DFT results

Q: What does PBEsol give for TiNbN₂ (space group P6₃/mmc)?
A: The V/N is 9.9 Å³/atom.

Task: estimate the r2SCAN result for TiFeRuSi (space group F-43m).
Answer: V/N 12.3 Å³/atom